Computed values

Within HSE06, interstitial Pt in 4H-SiC (space group P63mc) is found to have a nearest-neighbour distance d_NN of Pt (neighbour: C), charge +2 of 1.83 angstrom, a nearest-neighbour distance d_NN of Pt (neighbour: C), charge +1 of 1.90 angstrom and a nearest-neighbour distance d_NN of Pt (neighbour: C), charge 0 of 1.99 angstrom.